First-principles data

| crystal | case | method | remark | total electron-impact ionization cross section at 8 eV [Å²] | total electron-impact ionization cross section at 10 eV [Å²] | total electron-impact ionization cross section at 12 eV [Å²] | total electron-impact ionization cross section at 15 eV [Å²] | total electron-impact ionization cross section at 20 eV [Å²] | total electron-impact ionization cross section at 30 eV [Å²] |
|---|---|---|---|---|---|---|---|---|---|
| gaseous Mo(C4H6)(CO) | name: (butadiene)(carbonyl)molybdenum | binary-encounter-Bethe (BEB) theory on Hartree-Fock orbitals with an ωB97M-V threshold | not checked against measurements; Hartree-Fock's electronic state may differ from DFT's | 0.603 | 1.86 | 3.24 | 5.34 | 9.12 | 14.5 |
| gaseous Ru(CO)(PMe3) | name: carbonyl(trimethylphosphine)ruthenium | binary-encounter-Bethe (BEB) theory on Hartree-Fock orbitals with an ωB97M-V threshold | not checked against measurements; Hartree-Fock's electronic state may differ from DFT's; a ground state's spin is unsure | 0.657 | 1.80 | 3.11 | 5.24 | 9.81 | 16.4 |
| gaseous GaMe(OiPr) | name: isopropoxo(methyl)gallium | binary-encounter-Bethe (BEB) theory on Hartree-Fock orbitals with an ωB97M-V threshold | not checked against measurements | 0.0891 | 0.381 | 0.749 | 1.90 | 5.20 | 10.1 |
| gaseous ZrCl | name: zirconium monochloride | binary-encounter-Bethe (BEB) theory on Hartree-Fock orbitals with an ωB97M-V threshold | not checked against measurements; Hartree-Fock's electronic state may differ from DFT's; a ground state's spin is unsure | 0.452 | 1.38 | 2.21 | 3.94 | 6.10 | 8.24 |
| gaseous HfCpMe2 | name: (cyclopentadienyl)dimethylhafnium | binary-encounter-Bethe (BEB) theory on Hartree-Fock orbitals with an ωB97M-V threshold | not checked against measurements; Hartree-Fock's electronic state may differ from DFT's | 0.444 | 1.07 | 2.49 | 4.77 | 9.52 | 16.0 |
| gaseous Mo(NMe2) | name: (dimethylamido)molybdenum | binary-encounter-Bethe (BEB) theory on Hartree-Fock orbitals with an ωB97M-V threshold | not checked against measurements; Hartree-Fock's electronic state may differ from DFT's | 0.628 | 1.47 | 2.51 | 4.24 | 7.20 | 11.1 |
| gaseous Si(SH)3 | name: tris(sulfanyl)silicon | binary-encounter-Bethe (BEB) theory on Hartree-Fock orbitals with an ωB97M-V threshold | not checked against measurements | 0.0580 | 0.411 | 1.23 | 3.38 | 7.14 | 11.7 |
| gaseous HfCp(NMe2)3 | name: (cyclopentadienyl)tris(dimethylamido)hafnium | binary-encounter-Bethe (BEB) theory on Hartree-Fock orbitals with an ωB97M-V threshold | not checked against measurements; Hartree-Fock's electronic state may differ from DFT's | 0.201 | 1.15 | 2.83 | 6.06 | 13.9 | 25.8 |